Calculated properties

## Ag$_{3}$Ga$_{8}$La$_{3}$ [Immm]
r2SCAN meta-GGA results
avg. Bader vol. (La): 22.4 Å3
avg. Bader vol. (Ag): 20.7 Å3
avg. Bader vol. (Ga): 19.7 Å3

## Br$_{6}$GeMnNa$_{2}$ [R3]
r2SCAN+U+rVV10 results
conduction-band effective mass: 1.40 m_0

## As$_{2}$IrY$_{6}$ [P$\bar{6}$2m]
r2SCAN+rVV10 results
ħω_p: 1.96 eV
root-mean-square Fermi velocity: 3.30 ×10⁵ m/s
product of electrical resistivity ρ and carrier mean free path λ: 43.7 ×10⁻¹⁶ Ω m²
lowest free-carrier plasma energy: 1.38 eV
largest principal plasma frequency: 2.78 eV
best-axis ρλ: 22.7 ×10⁻¹⁶ Ω m²

## Ba1 Ca1 Hg1 P2 [Cmc21, #36]
r2SCAN+rVV10 results
size of the Ca NMR quadrupolar coupling C$_{Q}$: 1.12 MHz
highest zero-field quadrupole resonance frequency of the Ca nuclei: 0.234 MHz

## Ag$_{6}$BaGe$_{2}$ [P4/mmm]
r2SCAN meta-GGA results
CIE 1976 lightness: 83
redness (a*): -6
yellowness (b*): 2
C*: 6

## NiPd$_{3}$ [Pmm2]
r2SCAN meta-GGA results
saturation magnetic polarisation J$_{s}$: 0.39 T
spin polarization at E$_{F}$: -72 %

## YPtSi3 [I4mm]
r2SCAN meta-GGA results
CIE 1976 lightness: 79
redness (a*): 2
yellowness (b*): -2
C*: 3

## PbYbZn [P6$_{3}$mc]
r2SCAN meta-GGA results
R(450 nm): 64 %
R(550 nm): 64 %
R(633 nm): 53 %
R(650 nm): 51 %